Calculated properties

| Formula | Symmetry | Method | Bulk modulus [GPa] |
|---|---|---|---|
| C20H28I2O4 | P21/c | HSE06+D3(BJ) | 9 |
| LiAu2Al | Fm-3m, no. 225 | GGA-PBEsol | 112 |
| Ta7Cr | I4/mmm, no. 139 | MACE-MPA-0 (machine-learned potential) | 212 |
| V2CO | P63/mmc, no. 194 | GGA-PBEsol | 273 |
| TaRuCoNi | Pmmm, no. 47 | GGA-PBEsol | 266 |
| Al8P2As4BiSb | I-42m, no. 121 | PET-OMat-S (machine-learned potential) | 64 |
| Sc2GeSe4 | Fd-3m, no. 227 | r²SCAN | 56 |
| Mo3GaC2 | P63/mmc | r²SCAN | 233 |
| Ba2NiAl | R3m, no. 160 | MACE-MPA-0 (machine-learned potential) | 13 |
| SrRu2Ga5 | Immm, no. 71 | PET-OMat-S (machine-learned potential) | 61 |
| NbCr6Ge6 | P6/mmm, no. 191 | PET-OMat-S (machine-learned potential) | 166 |
| GaAl2Bi3 | P3m1 | optPBE-vdW | 37 |
| YTiTa2O8 | P2, no. 3 | SevenNet-0 (machine-learned potential) | 154 |
| Cu2CaGeSe4 | I-42m, no. 121 | PET-OMat-S (machine-learned potential) | 47 |
| RhPt5 | Cmmm, no. 65 | HSEsol | 304 |
| ordered YGa0.5Al0.5N2 | C2/m, no. 12 | GGA-PBEsol | 192 |